Simulation summary

Formula & Space group & Method & Formation energy [eV per atom] \\
\hline
ordered Hf$_{0.75}$Ti$_{0.25}$S$_{2}$ & P$\bar{4}$m2, No. 115 & GGA-PBE & -1.20 \\